First-principles data

Q: What does r²SCAN+rVV10 give for an unsaturated bond on a Si atom bonded to three C atoms, close to the interface of Al2O3 on 4H-SiC(0001) (0.8 Å into the 4H-SiC from interface 1, the Si face, (0001), of 4H-SiC against Al2O3, total charge 0, reaction: Si• + HCl → Si-Cl + H) (remark: one path at one site in one model; a doubtful saddle; no saddle lies above both ends; not checked against measurements)?
A: The energy of the transition state relative to the neutral dangling bond alone and HCl in the gas is 0.60 eV.